DFT results

According to r2SCAN+SOC, Co2Ni4Cu [No. 166] has a magnetic anisotropy constant of 0.73 MJ/m³, a magnetic anisotropy energy of 0.057 meV per magnetic atom, a magnetic anisotropy field of 1.8 T, a magnetic hardness parameter of 0.94 and a bound on the energy product of 207 kJ/m³.

At the r2SCAN+SOC level, Ti5Co4Ni [P4/mmm] shows a magnetic anisotropy constant of -0.061 MJ/m³ and a magnetic anisotropy energy of -0.013 meV per magnetic atom.

According to r2SCAN+SOC, Hf2VPt9 [P4/mmm] has a magnetic anisotropy constant of 0.36 MJ/m³ and a magnetic anisotropy energy of 0.42 meV per magnetic atom.

According to r2SCAN+SOC, Mn2CoZnN [P4/mmm] has a magnetic anisotropy constant of -0.070 MJ/m³ and a magnetic anisotropy energy of -0.0085 meV per magnetic atom.

According to r2SCAN+SOC, PbV2Cl6 [P-31m] has a magnetic anisotropy constant of -0.0044 MJ/m³ and a magnetic anisotropy energy of -0.0030 meV per magnetic atom.

At the r2SCAN+SOC level, KOsCl6 [No. 148] shows a magnetic anisotropy constant of 1.89 MJ/m³ and a magnetic anisotropy energy of 2.4 meV per magnetic atom.

At the r2SCAN+SOC level, MnTaS4 [No. 10] shows a magnetic anisotropy constant of 0.034 MJ/m³, a magnetic anisotropy energy of 0.025 meV per magnetic atom, a magnetic anisotropy field of 0.23 T, a magnetic hardness parameter of 0.55 and a bound on the energy product of 29 kJ/m³.

At the r2SCAN+SOC level, MoPt12Al3 [No. 123] shows a magnetic anisotropy constant of 0.17 MJ/m³ and a magnetic anisotropy energy of 0.26 meV per magnetic atom.

At the r2SCAN+SOC level, Ti2MnNiPt2Ga2 [P-4m2] shows a magnetic anisotropy constant of 0.52 MJ/m³ and a magnetic anisotropy energy of 0.37 meV per magnetic atom.

According to r2SCAN+SOC, MgMnBr6 [No. 162] has a magnetic anisotropy constant of 0.13 MJ/m³ and a magnetic anisotropy energy of 0.19 meV per magnetic atom.

At the r2SCAN+SOC level, Fe2Ni8As [No. 12] shows a magnetic anisotropy constant of 0.13 MJ/m³, a magnetic anisotropy energy of 0.0096 meV per magnetic atom, a magnetic anisotropy field of 0.31 T, a magnetic hardness parameter of 0.39 and a bound on the energy product of 177 kJ/m³.

At the r2SCAN+SOC level, Zn2CrN3 [No. 36] shows a magnetic anisotropy constant of 0.0084 MJ/m³ and a magnetic anisotropy energy of 0.0035 meV per magnetic atom.

According to r2SCAN+SOC, MnCo3Zn [No. 63] has a magnetic anisotropy constant of 0.24 MJ/m³, a magnetic anisotropy energy of 0.022 meV per magnetic atom, a magnetic anisotropy field of 0.37 T, a magnetic hardness parameter of 0.34 and a bound on the energy product of 366 kJ/m³.

At the r2SCAN+SOC level, Co4PtAl5 [No. 123] shows a magnetic anisotropy constant of 0.058 MJ/m³ and a magnetic anisotropy energy of 0.011 meV per magnetic atom.

According to r2SCAN+SOC, HfFeRhGa [No. 216] has a magnetic anisotropy constant of 0.52 MJ/m³ and a magnetic anisotropy energy of 0.19 meV per magnetic atom.

At the r2SCAN+SOC level, Ni2Pd3Zn [No. 65] shows a magnetic anisotropy constant of 0.53 MJ/m³, a magnetic anisotropy energy of 0.13 meV per magnetic atom, a magnetic anisotropy field of 4.1 T, a magnetic hardness parameter of 2.52 and a bound on the energy product of 21 kJ/m³.

At the r2SCAN+SOC level, Ca3V2Cu2P4 [No. 164] shows a magnetic anisotropy constant of -0.040 MJ/m³ and a magnetic anisotropy energy of -0.025 meV per magnetic atom.

According to r2SCAN+SOC, Co4Ni4Pt5 [No. 87] has a magnetic anisotropy constant of 0.51 MJ/m³, a magnetic anisotropy energy of 0.065 meV per magnetic atom, a magnetic anisotropy field of 1.4 T, a magnetic hardness parameter of 0.85 and a bound on the energy product of 173 kJ/m³.

According to r2SCAN+SOC, Co5Ni6Pd [No. 65] has a magnetic anisotropy constant of 0.19 MJ/m³, a magnetic anisotropy energy of 0.014 meV per magnetic atom, a magnetic anisotropy field of 0.37 T, a magnetic hardness parameter of 0.38 and a bound on the energy product of 266 kJ/m³.

At the r2SCAN+SOC level, InGaIrO6 [No. 163] shows a magnetic anisotropy constant of 11.7 MJ/m³ and a magnetic anisotropy energy of 7.4 meV per magnetic atom.

At the r2SCAN+SOC level, Hf2TiFe3 [No. 123] shows a magnetic anisotropy constant of 0.59 MJ/m³ and a magnetic anisotropy energy of 0.11 meV per magnetic atom.

According to r2SCAN+SOC, LaFe2P2 [I4/mmm] has a magnetic anisotropy constant of 0.095 MJ/m³ and a magnetic anisotropy energy of 0.025 meV per magnetic atom.

According to r2SCAN+SOC, Mn2Co2Ni2InGa [No. 115] has a magnetic anisotropy constant of -0.011 MJ/m³ and a magnetic anisotropy energy of -0.0011 meV per magnetic atom.

According to r2SCAN+SOC, Cr2Rh3Ir3 [Pmmm] has a magnetic anisotropy constant of 1.72 MJ/m³.

At the r2SCAN+SOC level, Mn3Ru [No. 71] shows a magnetic anisotropy constant of 0.43 MJ/m³ and a magnetic anisotropy energy of 0.050 meV per magnetic atom.

According to r2SCAN+SOC, Hf2Co3Ir [No. 166] has a magnetic anisotropy constant of -4.18 MJ/m³ and a magnetic anisotropy energy of -0.76 meV per magnetic atom.

According to r2SCAN+SOC, ScCoGa [No. 189] has a magnetic anisotropy constant of 0.40 MJ/m³ and a magnetic anisotropy energy of 0.11 meV per magnetic atom.

According to r2SCAN+SOC, NbCoNiGa [No. 216] has a magnetic anisotropy constant of -0.29 MJ/m³ and a magnetic anisotropy energy of -0.097 meV per magnetic atom.

At the r2SCAN+SOC level, CsFe(SO4)2 [P-3m1] shows a magnetic anisotropy constant of 0.019 MJ/m³ and a magnetic anisotropy energy of 0.023 meV per magnetic atom.

At the r2SCAN+SOC level, Ti4MnPd [No. 123] shows a magnetic anisotropy constant of 0.0061 MJ/m³ and a magnetic anisotropy energy of 0.0036 meV per magnetic atom.

At the r2SCAN+SOC level, NiAs-type chromium antimonide shows a magnetic anisotropy constant of 1.82 MJ/m³ and a magnetic anisotropy energy of 0.48 meV per magnetic atom.

According to r2SCAN+SOC, V2NiPd3 [No. 25] has a magnetic anisotropy constant of 0.055 MJ/m³ and a magnetic anisotropy energy of 0.014 meV per magnetic atom.